Calculated properties

Q: What does PBEsol give for Pt₇Si₄ in Imm2 (at a pressure of 8 GPa)?
A: The electronic density of states near the Fermi level (within about 0.4 eV) is 0.311 states/eV per atom.

Task: estimate the PBEsol result for ordered Hf₀.₂₅Ti₀.₇₅N in C2/m.
Answer: electronic density of states near the Fermi level (within about 0.4 eV) 0.392 states/eV per atom

Q: What does WC give for Mo₅TiN₆ in P-3m1 (at the lattice parameters of Hf₅TiN₆)?
A: The electronic density of states near the Fermi level (within about 0.4 eV) is 0.795 states/eV per atom.

Task: estimate the LAK result for Ti₂AlN₃ in P6₃mc.
Answer: electronic density of states near the Fermi level (within about 0.4 eV) 0.365 states/eV per atom